formula, space group, case, theory, result
cubic MnPtRhSc, "F-43m, cubic", -, PBEsol, net magnetic moment 1.16 μB/atom
rhombohedral NaSbSe2, "R-3m, rhombohedral", "biaxial ε∥ = +1.5%, (11-20) plane", PBEsol, "energy relative to the unstrained cell 2.670 meV/atom; mean in-plane stress, positive in tension 1.099 GPa"
orthorhombic NbTaW2, "Imm2, orthorhombic", -, optB86b-vdW, volume 16.8 Å³/atom
cubic Al2Pd, "Fm-3m, cubic", -, PBEsol, density of states within about 0.2 eV of the Fermi level 0.385 states/eV per atom; mean Fermi velocity 10.59 10⁵ m/s